According to r2SCAN, V2SiO5 [I4_1/amd] has a heat of formation of -2.8 eV/atom. According to r2SCAN, Ca2VN3 (calcium vanadium nitride) [C2/c] has a magnetic moment of 0.0 μB/atom.